## bixbyite In$_2$O$_3$, Mg$_{In}$-Zn$_{In}$ pair, charge -1, spin 1/2, on the In site with 6 O at a mean 2.18 Å and the In site with 6 O at a mean 2.19 Å, about C1 symmetry, nucleus: In with 6 O at 2.14 to 2.26 Å, 2.26 Å from the atom with the most spin
r2SCAN on HSE06 geometries results
remark: this charge is never the stable one
e²Qq/h of ¹¹⁵In: 153 MHz
Voronoi spin population of the atom: -0.006 electrons